Computed values

According to r2SCAN+rVV10, the (111) surface of PbS in Pnma (remark: perhaps lowered by a distortion) has a surface formation energy of 0.35 J/m2. At the r²SCAN level, a (111) slab of Os7Sc4Ge6 in Im-3m shows a surface formation energy of 1.79 J/m2. At the r²SCAN level, a (105) slab of Ni2SrGe2 in I4/mmm (non-spin-polarized) (remark: perhaps lowered by a distortion) shows a surface formation energy of 1.01 J/m2. According to r²SCAN, a (110) slab of AlNdBaO4 in I4mm (remark: may be polar) has a surface formation energy of 2.54 J/m2.